Calculated properties

Formula  Symmetry  System  Method  Remark  Result
WSeS  C2/m  two-dimensional structure, 2-layer  HSE06@PBE  -  electron affinity 3.39 eV
SnSi2Ge3  P3m1  (11-20) surface, 8.1 Å film, hydrogen-capped  r2SCAN  -  surface energy referenced to the bulk and molecular H2 0.195 J m⁻²
ordered Cd0.5Zn0.5O  Pmm2  neutral V_Zn center, (100) biaxial strain ε = +1% (indexed on the ordered crystal's axes), 32 atoms per cell, elemental reference states  r2SCAN  doubtful: it includes the strain energy of another functional's geometry  E_f 5.93 eV
BaAlGe  P-6m2  Zn_Al center, biaxially strained by +2.25% in the ordered crystal's own (0001) plane, 1 out of 8  PBE  -  ΔE_sub -0.17 eV